DFT results

Compound  Space group  Theory  Remark  TO(Γ) frequency [cm^-1]
chalcopyrite AgGaS2  -  PBE0  the highest polar mode's  363
scheelite SrWO4  I41/a  PBE+D3  the highest polar mode's  788
Ag2WO4  Pnn2  r²SCAN+D3  the highest polar mode's  890
Cu3N  Pm-3m  revTPSS  the highest polar mode's  679
olivine LiNiPO4  -  DFT-LDA  the highest polar mode's  1097
rock-salt LaS  -  rev-vdW-DF2  -  264
Aurivillius-phase SrBi2Nb2O9  Cmc2_1  DFT (PBE)  the highest polar mode's  843
hetaerolite (ZnMn2O4)  -  revPBE+D3  the highest polar mode's  587